First-principles data

1. WNbCSi in R3m: MACE-MPA-0 (machine-learned potential) volume 13.4 Å³ per atom